[WC] Mn2Fe2PtNi3 [I4mm]: density of states within about 0.2 eV of the Fermi energy = 1.113 states/eV per atom, spin polarization near the Fermi level = 25.66 %, largest atomic spin magnetic moment = 2.662 Bohr magnetons
[DFT-r2SCAN] C3Cr2La2 [C2/m]: density of states within about 0.2 eV of the Fermi energy = 0.601 states/eV per atom
[rev-vdW-DF2] ordered Zr0.5Ti0.5SeTe [P-3m1]: density of states within about 0.2 eV of the Fermi energy = 0.490 states/eV per atom
[r2SCAN+SOC] hexagonal PdTe, strained +2.25% in shear between [1-100] and [0001]: density of states within about 0.2 eV of the Fermi energy = 0.492 states/eV per atom, mean carrier speed at the Fermi energy = 5.503 10⁵ m/s, ΔE vs. the undeformed cell = 0.513 meV/atom, τ = 0.399 GPa
[rev-vdW-DF2] CaIrLaZn [Amm2], under uniaxial strain of -1.5% in the [001] direction: density of states within about 0.2 eV of the Fermi energy = 0.676 states/eV per atom, mean carrier speed at the Fermi energy = 3.623 10⁵ m/s
[DFT-r2SCAN] AlGaLaZn2 [Imm2], (001) biaxial strain, ε = +1%: density of states within about 0.2 eV of the Fermi energy = 0.281 states/eV per atom, ΔE vs. the undeformed cell = 1.238 meV/atom, average of the two in-plane principal stresses (tension taken as positive) = 1.109 GPa
[DFT-PBEsol] CoGaRuZr [F-43m]: density of states within about 0.2 eV of the Fermi energy = 0.147 states/eV per atom, shear modulus (VRH average) = 89.39 GPa, Young's modulus E in the Hill approximation = 233.4 GPa, C11 = 315.7 GPa, C12 = 142.5 GPa, C44 = 91.32 GPa
[rev-vdW-DF2+SOC] MoS2Se2Sn [P-3m1]: density of states within about 0.2 eV of the Fermi energy = 0.286 states/eV per atom
[rVV10] Cl6Cr2Mg [C2/m] (remark: doubtful: two programs disagree under rVV10): density of states within about 0.2 eV of the Fermi energy = 0.513 states/eV per atom
[rMS-RPBEl] Heusler InPd2Zr: density of states within about 0.2 eV of the Fermi energy = 0.645 states/eV per atom, mean carrier speed at the Fermi energy = 4.340 10⁵ m/s
[rSCAN] GaHgZr2 [P4/mmm], using the Zr2HgAl cell parameters: density of states within about 0.2 eV of the Fermi energy = 0.691 states/eV per atom, mean carrier speed at the Fermi energy = 4.340 10⁵ m/s
[DFT-r2SCAN] Cr2TiV5 [I4/mmm], using the TiV5W2 cell parameters (remark: doubtful): density of states within about 0.2 eV of the Fermi energy = 1.386 states/eV per atom, spin polarization near the Fermi level = 26.54 %, largest atomic spin magnetic moment = 2.265 Bohr magnetons
[rev-vdW-DF2+SOC] Re3S3Se2Te [P3m1]: density of states within about 0.2 eV of the Fermi energy = 0.870 states/eV per atom, largest atomic spin magnetic moment = 0.075 Bohr magnetons, magnitude of the largest atomic orbital magnetic moment = 0.037 Bohr magnetons
[DFT-HSE06] Ga4Nb3Ti [Pmm2]: density of states within about 0.2 eV of the Fermi energy = 0.311 states/eV per atom
[DFT-PBEsol] AlBi2O6Ru [R-3], (0001) biaxial strain, ε∥ = +1.5%, ε⊥ = 0: density of states within about 0.2 eV of the Fermi energy = 0.454 states/eV per atom, spin polarization near the Fermi level = -89.26 %, largest atomic spin magnetic moment = 0.731 Bohr magnetons, ΔE vs. the undeformed cell = 6.784 meV/atom, average of the two in-plane principal stresses (tension taken as positive) = 6.526 GPa
[DFT (LDA)] BaLaMg2Ni [P4/mmm]: density of states within about 0.2 eV of the Fermi energy = 0.658 states/eV per atom
[r2SCAN+SOC] BCCu2In2Rh4 [I4/mmm]: density of states within about 0.2 eV of the Fermi energy = 0.310 states/eV per atom
[DFT-r2SCAN] Pt3Te2 [R32]: density of states within about 0.2 eV of the Fermi energy = 0.300 states/eV per atom
[PBEsol+SOC] EuLiP [P63/mmc]: density of states within about 0.2 eV of the Fermi energy = 1.477 states/eV per atom, largest atomic spin magnetic moment = 6.531 Bohr magnetons, magnitude of the largest atomic orbital magnetic moment = 0.350 Bohr magnetons
[DFT-PBEsol] Fe4Co3Pt [I4/mmm]: density of states within about 0.2 eV of the Fermi energy = 0.847 states/eV per atom, spin polarization near the Fermi level = -63.47 %, largest atomic spin magnetic moment = 2.717 Bohr magnetons, E_MCA (positive: easy axis, negative: easy plane) = 0.202 meV/atom, Ku = 2.781 MJ/m³, orbital part of the moment on the most strongly magnetic element = 0.059 Bohr magnetons
[MS-B86bl] Ba2Ga3Ge [Imm2], using the Ba2Si3Ge cell parameters: density of states within about 0.2 eV of the Fermi energy = 0.626 states/eV per atom
[DFT-PBEsol] B3AlP3As [Pmm2]: density of states within about 0.2 eV of the Fermi energy = 0.103 states/eV per atom, shear modulus (VRH average) = 82.81 GPa, Young's modulus E in the Hill approximation = 205.2 GPa, polycrystalline Poisson's ratio ν (Hill average) = 0.239, empirical Vickers hardness estimate = 12.51 GPa, polycrystalline P-wave velocity = 8.454 km/s
[DFT-r2SCAN] Ag2AlTi [P4/mmm]: density of states within about 0.2 eV of the Fermi energy = 0.528 states/eV per atom, mean carrier speed at the Fermi energy = 5.570 10⁵ m/s, spin polarization near the Fermi level = 2.86 %, largest atomic spin magnetic moment = 1.039 Bohr magnetons
[BEEF-vdW] Au3BiO6 [Cmmm], on the lattice of Cu3BiO6: density of states within about 0.2 eV of the Fermi energy = 0.471 states/eV per atom